DFT results

Crystal & Case & Theory & Remark & Result \\
\hline
gas-phase reaction Te(OiPr)2 + NH3 → Te(NH2)(OiPr) + iPrOH & - & r2SCAN-D4//PBE0-D3(BJ) & not checked against measurements; the barrier from the reactants' complex may be much higher & ΔH^‡ at 298 K for one step, referenced to isolated reactants 64.7 kJ mol⁻¹ \\
splitting of Ru(CH3)(CO)2* into co-products Ru(CO)2* and CH3* on the (0001) face of ruthenium & - & r2SCAN+rVV10//rev-vdW-DF2 & this method puts whole depositions too far uphill & reaction energy at infinite separation of the adsorbed species -0.46 eV \\
C₅H₅N on bare Cu(111) & not dissociated, surface concentration 1.14E14 cm-2 & r2SCAN+rVV10 & - & adsorbate charge state from Bader charge analysis (net charge, electron gain negative) 0.04 e; work function change upon adsorption -1.68 eV \\
amorphous 1:1:2 indium-gallium-zinc oxide & In atom (bonded to 4 O; to 5 O without the defect; 3.23 Å from the defect) at interstitial H (charge +1; as a hydroxyl; nearest metals Zn at 2.3 Å, Ga at 2.4 Å, Ga at 2.7 Å, Zn at 2.9 Å and Zn at 3.1 Å) & HSE06 on r2SCAN geometries & such values missed their lab check, which had only other elements; a learned potential made the glass; includes a lasting rearrangement of the glass & ¹¹⁵In quadrupolar coupling constant C_Q 206 MHz \\
H2S/anatase-TiO2(101), clean surface & not dissociated, surface concentration 0.86E14 cm-2 & RPA@PBEsol//r2SCAN+rVV10 & - & electronic adsorption energy ΔE_ads, exothermic negative -0.62 eV \\
electron-impact dissociative attachment of SiFClI2 gas forming SiClI2 and F⁻ & - & ωB97M-V//ωB97X-D3(BJ) & not checked against measurements & reaction threshold energy from thermochemistry at 0 K 2.99 eV \\
extra lanthanum atom in H-free silicon oxycarbide glass containing 9% C & ground-state site in each structural model, averaged over models & DD-PBE0 on r2SCAN geometries & not checked against measurements; the glass is a bond-switching model; a charge between them is left out, as it didn't stay on the guest & (3+/1+) transition level above the valence band 3.46 eV \\
NH3-mediated Si–O bond hydrolysis in SiF3–OSiH3 (SiO2 cluster model) in water & 1 M etchant, 3 more waters treated explicitly, associative channel & DLPNO-CCSD(T)/CBS//B3LYP-D4 plus ωB97M-V/SMD solvation & this method missed its lab check & G(reactant complex) − G(separated reactants) at 25 °C 35.0 kJ mol⁻¹; free-energy difference at 25 °C (first intermediate, an adduct, minus separated reactants) 24.0 kJ mol⁻¹; ΔG(separated reactants → adduct Int2) at 25 °C -26.2 kJ mol⁻¹; G(TS3, Si-O forming) − G(separated reactants) at 25 °C 5.1 kJ mol⁻¹; Gibbs energy of the third reaction intermediate (adduct) minus the summed Gibbs energies of the individual reactants at 25 °C 5.0 kJ mol⁻¹; Gibbs free energy of the fourth transition state (3 H transfers) relative to the separated reactants at 25 °C 47.9 kJ mol⁻¹ \\
the gas-phase dissociation Zn(CH2tBu)Cl⁻ → Zn(CH2tBu)⁻ + Cl & - & ωB97M-V//ωB97X-D3(BJ) & not checked against measurements & fragmentation energy at 0 K 4.10 eV \\
pristine NiSi(010) in the Pnma setting with b as the smallest lattice parameter & Cl atom (bonded to Si of the surface; one of 2 alike) of reacted SnCl4 (split into Cl2Sn (on Ni and Si) and 2 × Cl (on Si)), θ = 0.89 nm⁻² & r2SCAN ΔSCF on r2SCAN+rVV10 geometries & not checked against measurements; the thin slab distorts; the surface is metastable, as it has a lower form; other products may be lower & Cl 2p3/2 XPS chemical shift referenced to Cl bonded to Sn in the free SnCl4 molecule after addition of the adsorbate-free surface's work function -2.83 eV; initial-state contribution to the Cl 2p3/2 core-level shift relative to Cl bonded to Sn in gas-phase SnCl4, with the work function of the adsorbate-free surface added -0.49 eV; electronic relaxation part of the work-function-corrected chlorine 2p3/2 XPS shift vs. Cl attached to Sn in SnCl4 vapour (Φ of the adsorbate-free surface added) -2.34 eV \\
the aqueous cleavage of the Si-N bond of Si(NH2)(OH)2-NH2 (a cluster model of silicon nitride) by HF & 3 further explicit waters, etchant at 1 mol/L, an alternative to the lowest path found, associative path & r2SCAN-D4/SMD//B3LYP-D4 & this method missed its lab check; ωB97M-V's Si-N barriers are far below those from measured etch rates & Gibbs free energy barrier at 25 °C (largest rise from the reactants or any preceding minimum) 33.3 kJ mol⁻¹ \\
anatase TiO2 with 1 Ce for Ti in 8 formula units & stress-free & DFT-LDA & the same calculation in r2SCAN+rVV10 missed its lab check; these methods wrongly put other TiO2 phases below rutile & total-energy difference (this phase minus rutile) -30.8 meV per formula unit \\
gas-phase dissociative ionization e⁻ + Zr(MeCp)Me(OMe) → ZrMe(OMe) + MeCp⁺ + 2 e⁻ & - & r2SCAN-D4//ωB97X-D3(BJ) & not checked against measurements; a ground state's spin is unsure & reaction threshold energy from thermochemistry at 0 K 12.23 eV \\
F on O's site in a stack of amorphous Ta2O5 between TiN(001) electrodes with 5.2 more O per nm² & 2.0 Å from the electrode's outer plane at interface 1, at a site bonded to 1 Ta + 1 Ti, 8.6×10¹³ per cm² & DFT (r2SCAN) & one site in one model; only its sign was checked against measurements & electron barrier shift (positive for an increase in effective work function) -0.07 eV \\
gas-phase dissociative electron attachment e⁻ + HfCp(OH) → HfCp⁻ + OH & - & B2GP-PLYP-D3(BJ)//ωB97X-D3(BJ) & not checked against measurements; spin-contaminated & reaction threshold energy from thermochemistry at 0 K 5.49 eV \\
isolated neutral Ca–Rb atom pair & lowest-lying state found, central collision (b = 0), energy in the centre-of-mass frame & scalar-relativistic Hartree-Fock & not checked against measurements & minimum approach distance at an energy of 1000 eV 0.552 Å; minimum approach distance at an energy of 3000 eV 0.3794 Å \\
wurtzite-type Al0.67Sc0.33N with gallium substituted on 33.3% of the cation sites & unstressed, disorder represented by a single Sc16Al16Ga16N48 quasirandom cell & DFT-LDA & the same calculation in r2SCAN+rVV10 missed its lab check & ε_xx^∞ (x ⊥ c) 5.74; ε_∞ parallel to c 5.98 \\
wurtzite AlN with Li on 4.17% of the cation sites and Si on 8.33% of the cation sites & stress-free, one quasi-random Al42Si4Li2N48 cell, single domain & r2SCAN+rVV10 & - & e33^clamped-ion -0.43 C m⁻²; ion-relaxation contribution to e33 1.92 C m⁻²; C33 at fixed internal atomic coordinates 477 GPa \\
a-Si3N4 (F: 4.3 nm⁻², NH: 4.3 nm⁻²) & reaction MoCl5 → MoCl4* + Cl* (opening one of the surface's Si-N bonds), surface cell area 1.16 nm² & r2SCAN+rVV10 & one patch of a glass that a learned potential made; the slab has a lower form & d_TS(Mo–N) of the bond formed in the reaction 2.00 Å; d_TS(Cl–Si) of the bond formed in the reaction 2.21 Å; d_TS(Mo–Cl) of the bond cleaved in the reaction 2.78 Å; d_TS(N–Si) of the bond cleaved in the reaction 2.41 Å; lower bound on ν_imag of the transition state 153 1/cm \\
one K atom on free-standing pristine monolayer 1T-HfS2 & - & RPBE on r2SCAN+rVV10 geometries & not checked against measurements; may not be converged & energy barrier for passing through the monolayer from the landing site 6.32 eV \\
the gas-phase reaction AlH2(tBu) → AlH2 + tBu & - & PBE0-D3(BJ) & not checked against measurements & ΔH_diss(298 K) of the bond 264.5 kJ mol⁻¹; molar reaction entropy Δ_rS_m at 298 K and 1 bar 165 J/(mol K) \\
amorphous SiO2 of low density & one triplet O2 molecule, at one cell's lowest site, centred 3.03 Å from the nearest atom of the undisturbed glass, closest contact O to O 3.07 Å & r2SCAN+rVV10 & not checked against measurements; the glass is a bond-switching model; the search can miss sites where the gas takes an electron or reacts & E_sol (vs. free gas, < 0 if bound) -0.29 eV; ZPE correction to the solution energy 0.02 eV \\
the gas-phase dissociation GaBr → Ga + Br & - & B2GP-PLYP-D3(BJ)//ωB97X-D3(BJ) & not checked against measurements & bond dissociation energy at 0 K 4.19 eV \\
gas-phase reaction ZrCl3(NHiPr) → ZrCl3(NH2) + propene & - & ωB97M-V//PBE0-D3(BJ) & not checked against measurements & ΔH_298K for the reaction 77.1 kJ mol⁻¹; ΔG_r at 298 K and 1 bar 18 kJ mol⁻¹; ΔG_r at 500 K and 1 bar -24 kJ mol⁻¹; ΔG_r at 700 K and 1 bar -66 kJ mol⁻¹ \\